r2SCAN meta-GGA gives As substituting for Ge (AsGe) in CoGaGe [Pnma] (doped with 25% arsenic) a DOS near E$_F$ (about ±0.4 eV) of 0.553 states/eV per atom.
AM05 gives neutral antisite Ta on the W sublattice (TaW) (site 2 of 2) in Ti$_2$TaW$_2$N$_5$ [P3m1] (40 atoms per supercell) a DOS near E$_F$ (about ±0.4 eV) of 0.418 states/eV per atom.
HSE06 hybrid DFT gives Re substituting for Ti in Ti2Ag [I4/mmm] (1 in 18) a DOS near E$_F$ (about ±0.4 eV) of 0.584 states/eV per atom.
HSE06 hybrid DFT predicts that RuPtNiAl$_3$ [P4mm] has a DOS near E$_F$ (about ±0.4 eV) of 0.212 states/eV per atom.
HSE12s gives Zr2NbPt9 [P4/mmm] (remark: doubtful: the average over energy may be far from the value at the Fermi level itself, and can even change the other way) a DOS near E$_F$ (about ±0.4 eV) of 0.500 states/eV per atom.
HSE06 hybrid DFT predicts that Fe3RuGa2 [P1] has a DOS near E$_F$ (about ±0.4 eV) of 0.299 states/eV per atom, a degree of spin polarisation around E$_F$ of -20.99 % and a largest atomic spin magnetic moment of 3.254 μ_B.
HSE06 hybrid DFT gives Ni substituting for Pd (next to 2 Bi, 2 Mn and 8 Pd) in MnPd6Bi [P4/mmm] (1 in 24) a DOS near E$_F$ (about ±0.4 eV) of 0.362 states/eV per atom, a degree of spin polarisation around E$_F$ of -7.08 %, a total magnetic moment per cell of 20.29 μ_B and a largest atomic spin magnetic moment of 4.503 μ_B.
r2SCAN meta-GGA gives Ca$_4$Fe$_4$P$_4$CN$_3$ [I4mm] a DOS near E$_F$ (about ±0.4 eV) of 0.403 states/eV per atom and a mixing energy relative to CaFePN and CaFePC in the P4/nmm structure of 9.076 meV per atom.
HSE06 hybrid DFT gives orthorhombic Ge2Hf2PdZn [Pmc21] a DOS near E$_F$ (about ±0.4 eV) of 0.422 states/eV per atom.
HISS predicts that a neutral vacant Hf site (VHf) in HfTa$_2$Si$_2$ [P4/mbm] (30 atoms per supercell) has a DOS near E$_F$ (about ±0.4 eV) of 0.254 states/eV per atom.
DFT-LDA predicts that MgScZn$_3$ [P2$_1$/m] has a DOS near E$_F$ (about ±0.4 eV) of 0.520 states/eV per atom.
GGA-PBEsol predicts that Na substituting for Ba (NaBa) in trigonal barium disilicide (doped with 11.1% sodium) has a DOS near E$_F$ (about ±0.4 eV) of 0.352 states/eV per atom.
GGA-PBEsol predicts that AuInSn [F-43m] (remark: doubtful) has a DOS near E$_F$ (about ±0.4 eV) of 0.327 states/eV per atom.
HSE06 hybrid DFT predicts that Cu substituting for Ge (CuGe) (site 2 of 3) in La$_2$Pd$_3$ZnGe$_4$ [C222] (1-in-12 replacement) has a DOS near E$_F$ (about ±0.4 eV) of 0.332 states/eV per atom.
HSE06 hybrid DFT gives Nb$_2$Ni$_3$Si Laves phase a DOS near E$_F$ (about ±0.4 eV) of 0.939 states/eV per atom.
GGA-PBEsol gives Si substituting for Al (SiAl) in CaAu$_8$Al$_4$ [C2/m] (1-in-8 replacement) a DOS near E$_F$ (about ±0.4 eV) of 0.307 states/eV per atom.